DFT results

| formula | system | functional | remark | ⟨d⟩ of the stretching bonds [Å] |
|---|---|---|---|---|
| (101)-oriented alpha-cristobalite SiO2 with 4.9 Q3 Si-OH surface sites per nm² | band of the O-H stretch of hydrogen-bonded OH bonded to Si (the lower in wavenumber of 2 such; one mode per cell) at the reacting site after the step O-SiMe3* + SiH(NMe2)3 → O-SiH(NMe2)2* + SiMe3(NMe2) (earlier: SiMe3(NMe2) binds at O-H and loses NMe2 as HNMe2), cell covering 1.6 square nanometres | PBEsol | the product may have lower forms | 1.063 |